First-principles data

3-fold VO beside both dopants in (Zr, Sc) co-doped polar HfO₂ with Δμ(O) = −2 eV
functional: VASP (PBEsol, Makov-Payne)
energy depth of the first captured electron: 1.62 eV
lattice relaxation energy for the first electron: 0.931 eV
optical trap depth of the first electron: 2.55 eV
U value of the defect: 0.497 eV
binding energy E_bind: 0.759 eV